Simulation summary

1. barium peroxide [Cmce], F atom occupying an O lattice site (site 1 of 2), 1 out of 16: HSE06 (remark: doubtful: it includes the strain energy of another functional's geometry) substitution energy E<sub>sub</sub> -2.14 eV
2. silver tricyanomethanide [Ima2]: rVV10 (remark: doubtful) hole conductivity effective mass (directional harmonic mean) 2.219 m0
3. W<sub>3</sub>Nb [Fm-3m], (110) surface plane, 4.5 Å thick film: WC vacuum work function 4.25 eV
4. ordered Cd<sub>0.2</sub>Zn<sub>0.8</sub>Te [Cm], neutral Te vacancy (site 2 of 5), 30-atom host supercell: GW (G₀W₀@PBEsol) calculated largest energy gap near the Fermi level 2.223 eV, calculated HOMO-LUMO energy gap ΔE<sub>HL</sub> 2.223 eV
5. CuNiCo<sub>2</sub> [P3m1]: EAM (force field) (remark: without LO-TO splitting) highest phonon wavenumber at q = 0 (without LO–TO splitting) 306 1/cm
6. ZnSbI [C2/c], Ag atom occupying a Zn lattice site, 1 out of 10: r²SCAN+D3(BJ) substitution energy E<sub>sub</sub> 0.85 eV
7. wurtzite magnesium selenide [P6<sub>3</sub>mc], I atom occupying a Se lattice site, 1 out of 36: r²SCAN+rVV10 calculated largest energy gap near the Fermi level 3.212 eV, calculated HOMO-LUMO energy gap ΔE<sub>HL</sub> 0.000 eV [experimental value: undoped MgSe (zincblende, F-43m): band gap 4.0 eV]
8. strontium stannate [Imma]: LDA (remark: doubtful: it includes the strain energy of another functional's geometry) formation energy -2.64 eV atom⁻¹
9. Co3In2O8 [C2/m]: OFR2 magnetization M 0.08 μB per atom
10. NbHfSeTe<sub>3</sub> [Pm]: vdW-DF-C09 density of states within about 0.4 eV of the Fermi energy 0.513 states/eV per atom
11. Zn<sub>2</sub>HgCdS<sub>4</sub> [I-4]: DD-PBE0 calculated largest energy gap near the Fermi level 1.920 eV, calculated HOMO-LUMO energy gap ΔE<sub>HL</sub> 1.920 eV
12. CuScMg<sub>2</sub> [P4mm], neutral Cu on the Sc site, 32-atom host supercell: HSE06 density of states within about 0.4 eV of the Fermi energy 0.430 states/eV per atom